DFT results

compound	system	functional	remark	result
gaseous SiMe(OH)3	name: trihydroxy(methyl)silane	binary-encounter-Bethe (BEB) theory on Hartree-Fock orbitals with an ωB97M-V threshold	not checked against measurements	maximum total electron-impact ionization cross section 10.3 Å²; electron impact energy at maximum σ_ion 88 eV
gaseous LaCl2(NCO)	name: dichloro(isocyanato)lanthanum	ωB97M-V without VV10//ωB97X-D3(BJ)	not checked against measurements	mean electronic polarisability at zero frequency 14.1 Å³